Crystal	Space group	Case	Method	Remark	Result
HF-exposed a-HfO$_2$ (initially 6.7 OH/nm²), HF uptake 1.7 nm⁻²	-	simulation cell with a 1.20 nm² cross-section parallel to the surface	r²SCAN+rVV10	a rebuilt layer, which a real surface needn't reach; one patch of a glass that a learned potential made	initial-state mean Bader charge of the surface hafnium atoms that go on to bond 1 added F 2.71 e; mean net atomic charge (Bader) after modification, surface Hf with 1 added F neighbours 2.76 e; mean d(Hf–O) of intact back bonds, pre-modification, surface Hf receiving 1 added F 2.107 Å; d$_{bb}$(Hf–O), mean over intact back bonds, after modification, surface Hf bonded to 1 added F 2.163 Å
free-standing (110) film of 3 cation layers cut from zinc blende (F-43m) GaN	-	bare slab, Miller indices for a 4.5 × 4.5 × 4.5 Å cell	r²SCAN+rVV10	not checked against measurements	magnitude of the lateral cation–anion polar displacement at the film's mid-thickness 0.129 Å; magnitude of the out-of-plane cation–anion polar displacement at the film center 0.000 Å
Mg_Al at the Σ5 (310)[001] STGB of CsCl-type RuAl	-	replacing aluminum 2.0 Å from the grain-boundary plane, one solute atom for every 0.84 nm²	r²SCAN	not checked against measurements	E$_{seg}$ relative to a substitutional site in bulk RuAl (negative if bound) -0.34 eV
+2 charge state of a peroxide created by self-trapping of holes in a-In-Zn-O (In-to-Zn ratio of 1 to 1)	-	within a few Å of an O site at E$_V$, initially d(O–Zn) = 1.91, 1.95 Å and d(O–In) = 2.09 Å	DD-PBE0	a learned potential made the glass; not checked against measurements, and a related check on crystals missed; one site in one model	E$_{CBM}$ - E(2+/0) 1.77 eV; E(2+/0) - E$_{VBM}$ 0.90 eV
rutile TiO$_2$(110) slab chlorinated to 2.6 terminal Cl and 2.6 bridging Cl per square nanometer	-	etch step *TiCl2 + *O + HF(g) + H2O(g) → *TiCl2-F + *O-H + H2O(g) (HF splitting its H-F bond over TiCl2 and O, with H2O as the proton's relay), initial-state bond distances from one Ti at the site: 1.83, 1.84, 1.96 and 2.01 Å to O, 2.47 and 2.50 Å to Cl, surface cell of 1.15 nm²	rev-vdW-DF2//r²SCAN+rVV10	not checked against measurements; includes the strain of a crowded layer; other bonds change too; sensitive to the slab's thickness; the product isn't quite the equation's	energy of the separated products relative to the separated reactants -0.45 eV; final-state energy before desorption, relative to the separated reactants -1.23 eV; desorption energy (E$_{des}$) of the gas-phase product 0.78 eV
gas-phase reaction AsMe2(OEt) → AsMe2 + OEt	-	-	a collision-limit estimate on r²SCAN-D4//PBE0-D3(BJ)	not checked against measurements	maximum possible log10 k∞ at 200 °C, k∞ in s⁻¹ -10.8; maximum possible log10 k∞ at 300 °C, k∞ in s⁻¹ -5.5; maximum possible log10 k∞ at 400 °C, k∞ in s⁻¹ -1.7
fcc Rh(110) with 16.3 O atoms per nm², deposited at random and annealed	-	mean of 2 samples, 123 Å² surface cell	PBEsol + Boltzmann transport	the same calculation in r2SCAN missed its lab check; a lower electronic state was found but not used	diffuse scattering fraction 1 - p (0 for specular scattering) 0.892; thickness-normalized surface resistivity contribution, Δρ·t per surface, thick film, current-direction average 5.35 μΩ cm nm; resistivity size-effect coefficient per surface, Δρ × t, thick-film limit, transport along [1$\bar{1}$0] 4.22 μΩ cm nm; resistivity size-effect coefficient per surface, Δρ × t, thick-film limit, transport along [001] 6.47 μΩ cm nm
SrAu$_5$	No. 191	-	r²SCAN + SOC + Boltzmann transport	the same calculation in r2SCAN missed its lab check	ρ$_{ph}$ along the a axis at 295 K 29.9 micro-ohm cm; c-axis phonon-limited resistivity at 295 K 10.8 micro-ohm cm; directionally averaged electron-phonon resistivity at 295 K 18.8 micro-ohm cm
Si(001)-(2×1) slab with the remaining surface sites passivated by hydrogen	-	band of the rock of SiH2 bonded to C and Cl (mixed with the antisymmetric Si-C stretch of C bonded to four Si; skeletal bend at Si bonded to C, Cl and two Si; one mode per cell) at the reacting site after the step SiH2Cl2(g) → SiH2Cl* + Cl* (at the two atoms of one dimer (bare Si and bare C)), cell covering 2.4 square nanometres	r²SCAN+rVV10	the product may have lower forms	harmonic frequency 638 cm-1; ω$_{harm}$ (D in place of H) 616 cm-1
S substitution for Si at the (111) TB in MnP-type NiSi	-	Γ = 1/1.14 atoms/nm²	RPBE	not checked against measurements	impurity segregation energy at the most favourable site with respect to a substitutional lattice site in bulk NiSi (negative = exothermic) -0.49 eV
O-site N dopant in a-InGaZnO$_4$ (270 K/ps quench)	-	threefold O site in the pristine host, with Zn at 1.93 Å and In at 2.06 and 2.13 Å	HSE	a learned potential made the glass; not checked against measurements, and a related check on crystals missed; one site in one model; includes a lasting rearrangement of the glass	E(+/−) - E$_{VBM}$ 2.03 eV
Mo(NMe2)4 adsorbed on dried amorphous SiO2, with strained, exposed Si and 1.4 free OH per nm²	-	0.69 intact molecules per nm²	rev-vdW-DF2//r²SCAN+rVV10	the same calculation in r2SCAN+rVV10 missed its lab check; its spin isn't that in which it was relaxed; not fully relaxed; one small patch, and a learned potential made the glass; the surface is metastable, as it has a lower form; at best metastable, as a reacted form is lower in r2SCAN+rVV10	E$_{ads}$ (negative for stable adsorption) -1.80 eV